DFT results

When Ni6SiSb (No. 123) is calculated with PET-OMat-S (machine-learned potential), the formation energy is -0.28 eV per atom.